NbW, (010)-oriented film, ~11 Å slab cut parallel to the {100} planes of the cubic parent structure
functional: DFT-PBEsol
calculated band gap: 0.0 eV